{"formula": "ordered In0.4Ga0.6As", "sg": "I-4m2", "xc": "BEEF-vdW", "heat of formation [eV/atom]": -0.28}
{"formula": "B2Fe", "sg": "R-3m", "xc": "BEEF-vdW", "heat of formation [eV/atom]": -0.13}